compound & space group & system & method & remark & result \\
\hline
Ti₈Si₅Ge₃ & C2/m & (100) biaxial strain, ε = -3% & PBE & doubtful: the average over energy may be far from the value at the Fermi level itself, and can even change the other way & electronic DOS in a window of about ±0.4 eV centered on the Fermi energy 0.550 states/eV per atom \\
RbSrLaTeO₆ & F4̄3m & (111) biaxial strain, ε = +0.8% & PBE & doubtful: the cells may differ in a second way, such as a distortion that only some of them made, so their differences needn't come from the stated change & a 8.638 Å; crystallographic density Dx 5.520 g/cc; mean nearest-neighbour (NN) spacing 2.183 Å; minimum distance from O to its nearest neighbors 1.953 Å; longest O bond length in the first coordination shell 1.968 Å; out-of-plane strain normal to (111) -1.071 % \\
Pb₄C₃Ge & P4̄m2 & - & PBE+D3(BJ) & doubtful & electronic DOS in a window of about ±0.2 eV centered on the Fermi energy 0.176 states/eV per atom \\
GeSi₃ & P3m1 & - & PBE & - & cell volume per atom 21.1 Å^3/atom \\
HgBa₂Ca₂Cu₃O₈ & P4/mmm & (100) biaxial strain, ε = -0.75% & CHGNet 0.3.0 (machine-learned potential) & - & strain energy per atom 0.720 meV/atom; half-trace of the in-plane stress tensor (compression negative) -0.961 GPa \\
Sr4PtO6 & R-3c & - & SevenNet-l3i5 (machine-learned potential) & - & formation enthalpy -2.24 eV atom⁻¹ \\
Nb₂VN₃ & Immm & external pressure of 3 GPa & PBEsol & - & net magnetization 0.14 μB/atom \\
TaSbO5 & Pmc21 & - & r2SCAN & - & crystallographic density Dx 6.631 g/cc; mean nearest-neighbour (NN) spacing 1.920 Å; a 3.826 Å; b-axis lattice constant 3.856 Å; c 12.99 Å; average distance from the Sb site to its 5 nearest neighbors 1.948 Å \\